Computed values

According to r2SCAN, monoclinic Cs2ZrBrCl5 (space group Cm) has an average high-frequency dielectric constant of 2.964 and an orientationally averaged refractive index in the long-wavelength limit of 1.722.
According to LDA, cubic ZrAgZn2 (space group Fm-3m) has a ΔHf of -0.25 eV/atom.
At the AM05 level, K3H2F (space group I4/mmm) shows a calculated band-gap energy of 3.91 eV.
At the PBEsol level, CaCoRuGe2 (space group I-4m2) shows a softest optical mode frequency at q = 0 (negative if unstable) of 133.6 cm⁻¹, a phonon-limited in-plane resistivity ρab at 300 K of 32.51 μΩ·cm, a phonon-limited resistivity along the c axis at 300 K of 18.87 μΩ·cm, a λep of 0.318 and an electron mean free path at 300 K of 6.066 nm.
According to PET-OMat-S (machine-learned potential), monoclinic Y2Co2RhPb (space group C2/m) has a B0 of 107 GPa.
According to r2SCAN, monoclinic PbSn4Se5 (space group C2/m) has a ΔHf of -0.46 eV/atom.
According to LDA+SOC, tetragonal BaAg2Ge2 (space group I4/mmm) has a mean density of states in a window of roughly ±0.2 eV centred on EF of 0.365 states/eV per atom.
According to r2SCAN, rhombohedral KInO2 (space group R-3m) (same cell size and shape as KLuO2) has a softest optical mode frequency at q = 0 (negative if unstable) of 103.7 cm⁻¹, an average high-frequency dielectric constant of 3.653, an orientationally averaged refractive index in the long-wavelength limit of 1.911 and an optical birefringence (extraordinary minus ordinary) of -0.193.
According to LDA, GaSeBr (space group P21/m) has a me* of 0.32 mₑ.
At the OFR2 level, rhombohedral KLi2Ag2NBr2 (space group R-3m) shows a hole effective mass mh* harmonically averaged over directions of 1.117 mₑ.
At the PET-MAD-S 1.6+D3(BJ) (machine-learned potential) level, RbCaH2F (space group P4/mmm) shows a softest optical mode frequency at q = 0 (negative if unstable) of 77.38 cm⁻¹.
According to r2SCAN, orthorhombic Ni2CuAl3 (space group Cmmm) (under an applied pressure of 20 GPa) has an average volume per atom of 10.9 A^3/atom.
At the r2SCAN level, orthorhombic Al3BP3As (space group Pmm2) (biaxial ε∥ = -1.5%, (001) plane) (remark: without LO-TO splitting) shows a highest phonon wavenumber at q = 0 (without LO–TO splitting) of 648 cm⁻¹.
According to HSE06, monoclinic Mg6Ga3Si2Ge (space group C2) has an average volume per atom of 19.6 A^3/atom.
According to LDA, tetragonal Na2MnSnSe4 (space group I-4) has a magnetization M of 0.00 μB per atom.
According to MACE-MPA-0 (machine-learned potential), monoclinic CuAl5 (space group C2/m) has a maximum zone-centre vibrational frequency of the computational cell of 292.2 cm⁻¹.
According to SevenNet-0 (machine-learned potential), hexagonal PdCu5 (space group P-62m) has a ΔHf of -0.07 eV/atom.
According to r2SCAN+rVV10, trigonal RbPbTlBr6 (space group P312) (biaxial ε∥ = -0.75%, (11-20) plane) has an average volume per atom of 38.2 A^3/atom.
According to PET-MAD-S 1.6 (machine-learned potential), orthorhombic CsNaMg2AsP (space group Imm2) has a polycrystalline shear wave velocity of 2.114 km s⁻¹ and an elastic Debye temperature θD of 230.5 K.
At the r2SCAN level, triclinic Ba2CaB2Te2Se4 (space group P-1) (remark: without LO-TO splitting) shows a highest phonon wavenumber at q = 0 (without LO–TO splitting) of 734 cm⁻¹.
At the HSE06 level, rhombohedral Sc2ZnGeO6 (space group R3) (applied [11-20]–[1-100] shear of +1.8%) shows a calculated band-gap energy of 5.28 eV.
At the LAK level, cubic MgZnRb2F6 (space group Fm-3m) (remark: doubtful: it includes the strain energy of another functional's geometry) shows a ΔHf of -3.32 eV/atom.
According to PBEsol, rhombohedral RbLi2Sb (space group R3m) has a ΔHf of -0.54 eV/atom.
At the PBEsol level, orthorhombic YRhC2 (space group Amm2) (under uniaxial strain of -1% in the [010] direction) shows a mean density of states in a window of roughly ±0.2 eV centred on EF of 0.207 states/eV per atom, an energy relative to the unstrained structure of 0.905 meV per atom and an applied uniaxial stress (σ > 0 for tension) of -2.261 GPa.